Cu on Ta's site in amorphous Ta4N (mean over sites) was studied in r²SCAN (remark: not checked against measurements; a learned potential made the glass; sites were chosen for an easy hop of the host's atom), where its energy gained on bringing a Ta vacancy from far away to a neighbouring site equals 0.01 eV and its ΔEa vs Ta self-diffusion, vacancy hop (barrier difference − binding) equals -0.21 eV.

Within RPBE on r²SCAN geometries, Pd substituting for Ta in amorphous Ta₄N (mean over sites) (remark: not checked against measurements; a learned potential made the glass; sites were chosen for an easy hop of the host's atom) is found to have an energy gained on bringing a Ta vacancy from far away to a neighbouring site of 0.02 eV, a migration barrier into a neighboring Ta vacancy of 0.89 eV and a ΔEa vs Ta self-diffusion, vacancy hop (barrier difference − binding) of -0.02 eV.

Re on Ta's site in amorphous TaB2 (mean over sites) was studied in PBEsol on r²SCAN geometries (remark: not checked against measurements; a learned potential made the glass; sites were chosen for an easy hop of the host's atom), where its energy gained on bringing a Ta vacancy from far away to a neighbouring site equals 0.00 eV, its migration barrier into a neighboring Ta vacancy equals 1.63 eV and its ΔEa vs Ta self-diffusion, vacancy hop (barrier difference − binding) equals -0.34 eV.

P substituting for Ta in amorphous Ru₃₇Ta₃₇N₂₆ (mean over sites) was studied in PBEsol on r²SCAN geometries (remark: not checked against measurements; a learned potential made the glass; only 1 site gave a value; sites were chosen for an easy hop of the host's atom), where its energy gained on bringing a Ta vacancy from far away to a neighbouring site equals 0.27 eV and its migration barrier into a neighboring Ta vacancy equals 1.44 eV.